We ran HSE06 on orthorhombic Cu2HgGeS2Se2(110) in Fmm2 (5.6 Å thick layer) and found that its electron affinity is 4.44 eV.
We ran PBEsol on a La_Mg center in tetragonal Mg2CdZn2O5 in I-4m2 (1 of 10 replaced) and found that its calculated max. energy gap near EF is 1.106 eV and its calculated gap between the highest occupied and lowest unoccupied levels is 0.000 eV.
When an Al_Ni center (12-fold site) in tetragonal TiNi12 in I4/mmm (1 of 24 replaced) is calculated with r2SCAN, the unit-cell edge length a is 7.989 Å, the c-axis length is 4.605 Å, the mean distance between the dopant and its 12 nearest neighbours is 2.541 Å and the relative change in volume per atom is 0.836 %.
We ran TPSS on monoclinic InAl5PAs5 in Cm (remark: doubtful: it includes the strain energy of another functional's geometry) and found that its formation energy per atom is -0.45 eV per atom.
When a neutral Cu_Zn center (site 1 of 3) in tetragonal Y2Cu3Zn4Al in P-4m2 (simulation box of 40 atoms) is calculated with r2SCAN+SOC, the density of states within about 0.4 eV of the Fermi energy is 0.511 states/eV per atom.
When rhombohedral Mn2FeCo in R3m is calculated with PBEsol, the unit-cell edge length a is 2.427 Å, the c-axis length is 23.88 Å, the density ρ is 9.187 g/cc, the mean nearest-neighbor separation is 2.421 Å and the min. internuclear distance is 2.415 Å.
When a neutral Al-on-Sr antisite (16-fold site) in Sr3Pd7Al2 in C2/m (36-atom cell, from the pure elements) is calculated with MACE-MPA-0 (machine-learned potential), the E_form is 1.24 eV.
When the (11-20) surface of CdHg3S2Te2 in R3m (4.4 Å film) is calculated with HISS, the calculated bandgap is 2.44 eV.
When monoclinic RuFeP4(110) in P2/m (4.9 Å thick layer) is calculated with PBEsol+DMFT, the maximum PM-phase persistent d-shell moment is 0.130 Bohr magnetons and the largest unscreened (instantaneous) d-shell local moment is 1.633 Bohr magnetons.
When a W_Co center in L21 Co2FeAl (1 of 16 replaced) is calculated with r2SCAN, the energy of substitution is 2.18 eV.
We ran rVV10 on tetragonal Si4CGe3 in P-4m2 and found that its density of states within about 0.4 eV of the Fermi energy is 0.090 states/eV per atom.
When MnCo3Ni3 in P63/m is calculated with HSE06 (remark: doubtful: it includes the strain energy of another functional's geometry), the formation energy per atom is -0.08 eV per atom.
We ran AM05 on rhombohedral Mg4Rh2AuCu in R-3m and found that its density of states within about 0.4 eV of the Fermi energy is 0.382 states/eV per atom.
We ran PBEsol+D3(BJ) on a neutral Hg-on-Cl antisite (site 2 of 3) in Hg2AsCl2 in C2/m (40-atom cell, from the pure elements) (remark: doubtful: it includes the strain energy of another functional's geometry) and found that its E_form is 2.37 eV.
We ran PBEsol on the (100) surface of K2NaScF6 in I4/m (11.9 Å film) and found that its ionisation energy is 6.80 eV.
When Sc substituting for Al in AlN in P42/mnm (1 in 32) is calculated with PET-MAD-S 1.6 (machine-learned potential), the energy of substitution is -0.08 eV.
We ran r2SCAN+SOC on a neutral Vac_Ba center in tetragonal BaAu2O2 in I4_1/amd (simulation box of 30 atoms) and found that its calculated max. energy gap near EF is 1.786 eV and its calculated gap between the highest occupied and lowest unoccupied levels is 0.000 eV.
When tetragonal La4HfAs5(100) in I4 (14.1 Å thick layer) is calculated with HISS, the calculated bandgap is 0.00 eV.
We ran r2SCAN on orthorhombic Ca2PdO3 in Immm and found that its unit-cell edge length a is 3.288 Å, its length of lattice vector b is 3.924 Å, its c-axis length is 12.28 Å, its density ρ is 4.915 g/cc, its mean nearest-neighbor separation is 2.090 Å and its average distance between Ca and its 7 nearest neighbours is 2.496 Å.
We ran PBEsol on a Sr_Mo center in majindeite (Mg2Mo3O8) (1 of 6 replaced) (remark: doubtful: the cells may differ in a second way, such as a distortion that only some of them made, so their differences needn't come from the stated change) and found that its density of states within about 0.4 eV of the Fermi energy is 0.151 states/eV per atom.
We ran PET-MAD-S 1.6 (machine-learned potential) on monoclinic Cd3Zn2TeSe4 in Cm and found that its average volume per atom is 27.3 Å³/atom.
When tetragonal Sr5Mg4Zn in P4/mmm is calculated with PBEsol (remark: without LO-TO splitting), the top zone-centre optical mode is 174 1/cm.
When trigonal CrFe3Sb4(10-10) in P-3m1 (10.2 Å thick layer) is calculated with r2SCAN (remark: doubtful), the E_vac − EF is 4.63 eV.
We ran LAK on rhombohedral Sr2PAt in R-3m and found that its average volume per atom is 36.8 Å³/atom.
When the (110) surface of InGaSb2 in Pmc21 (15.4 Å film) is calculated with LDA, the ionisation energy is 4.68 eV.
When an Ir_Co center in hcp cobalt metal (1 of 36 replaced) is calculated with r2SCAN, the density of states within about 0.4 eV of the Fermi energy is 0.832 states/eV per atom, the spin polarisation of the electronic states near the Fermi level is -66.47 %, the total magnetic moment per cell is 60.98 Bohr magnetons and the largest local spin magnetic moment μ_spin is 1.838 Bohr magnetons.
We ran OFR2 on tetragonal AmOCl (americium(III) oxychloride) in P4/nmm and found that its largest local spin magnetic moment μ_spin is 5.991 Bohr magnetons.
We ran LDA on In substituting for Mg in MgRh2Si in P4/mmm (1 in 8) and found that its density of states within about 0.4 eV of the Fermi energy is 0.311 states/eV per atom.
We ran LDA on a neutral Vac_Se center (site 1 of 2) in monoclinic In2Ga2S3Se3 in C2 (30-atom supercell, referenced to the pure elements) (remark: doubtful: it includes the strain energy of another functional's geometry) and found that its E_form is 2.12 eV.
We ran optB88-vdW on the (010) facet of orthorhombic Al4CO4 (aluminium tetraoxycarbide) in Cmc2_1 (8.6 Å thick layer) and found that its electron affinity is 5.21 eV.
When hexagonal Pd6Ge2As(10-10) in P-62m (5.9 Å thick layer) is calculated with r2SCAN, the mean nearest-neighbor separation is 2.497 Å, the extent of the slab's atomic coordinates along the surface normal is 4.280 Å and the min. internuclear distance is 2.479 Å.
We ran PBEsol on the (110) surface of MgSc3Zn in Cmcm (9.1 Å film) and found that its density of states within about 0.2 eV of the Fermi energy is 1.347 states/eV per atom.